Crystal; Symmetry; Functional; v_L (polycrystal) [km/s]; Transverse elastic wave velocity v_t of the polycrystalline material [km/s]; Debye temperature (T_D) derived from the elastic tensor [K]
RbHf₃TiN₅ (rubidium hafnium titanium nitride); P2₁/m, no. 11; r2SCAN, from the elastic constants; 5.74; 3.31; 461
KCa₂La₂Fe₂TiSbO₁₂; P1̄, no. 2; r2SCAN, from the elastic constants; 5.19; 3.09; 421
RbPt3In5Ga; Pmmn; r2SCAN+rVV10, from the elastic constants; 2.71; 1.38; 154
MoIr2; P21/m; r2SCAN, from the elastic constants; 5.86; 3.35; 454
Li₃Hf₉N₁₁ (lithium hafnium nitride); P2/m, no. 10; r2SCAN, from the elastic constants; 6.15; 3.78; 555
CsSeS; P1̄, no. 2; r2SCAN+rVV10, from the elastic constants; 2.29; 1.11; 112
Ti6C5Sb; R3m; r2SCAN, from the elastic constants; 8.38; 4.99; 724
CsK₆Lu₇Hf₅O₂₄; C2/m, no. 12; r2SCAN, from the elastic constants; 3.89; 2.13; 202
Ba₂WO₅ (barium tungsten oxide); Pnma, no. 62; r2SCAN, from the elastic constants; 4.59; 2.56; 341
Na2Co5O10; P-1; r2SCAN+U+rVV10, from the elastic constants; 5.77; 3.21; 417
Cs2TlBiSe3; P-1; r2SCAN+rVV10, from the elastic constants; 1.83; 0.94; 91
CsNb3O6; R-3; r2SCAN+rVV10, from the elastic constants; 5.24; 2.81; 294
Ni3Sn-type LaAl₃; P6₃/mmc, no. 194; r2SCAN, from the elastic constants; 5.45; 3.20; 367